| compound | symmetry | method | result |
|---|---|---|---|
| VLiRb₂S₄ | Fddd, orthorhombic | r2SCAN+rVV10 | dE_g/dP -44.2 meV/GPa; calculated change in band gap per unit volumetric strain 0.81 eV; calculated volume deformation potential of the minimum direct band gap 0.81 eV; bulk modulus 18.3 GPa |
| VNa₂Br₂Cl₂ | Cmmm, orthorhombic | r2SCAN+U+rVV10 shifted to the HSE06 gap | threshold energy for direct absorption of 1 per micrometer 4.67 eV; calculated absorption onset relative to the band gap 0.34 eV; threshold energy for direct absorption of 10 per micrometer 5.75 eV; direct absorption coefficient at 589 nm 0.00 per μm; η_max of an ideal 0.5 μm thick solar cell (direct transitions only) 0.0 % |
| Sc₃Pd₄Ba₈O₁₈ | Pm-3m, cubic | r2SCAN meta-GGA | minimum palladium–oxygen bond distance d_min 1.99 Å; minimum scandium–oxygen bond distance d_min 2.09 Å; minimum barium–oxygen bond distance d_min 2.75 Å |
| ZnIrLa₂C | P4/mmm, tetragonal | r2SCAN meta-GGA | per-atom electron population of the occupied La(5d) states 2.2; lanthanum 5d band centre (filled states only, Fermi level at zero) -2.34 eV; per-atom electron population of the occupied La(4f) states 0.2; lanthanum 4f band centre (filled states only, Fermi level at zero) -1.88 eV; per-atom electron population of the occupied Ir(5d) states 7.5; iridium 5d band centre (filled states only, Fermi level at zero) -3.18 eV |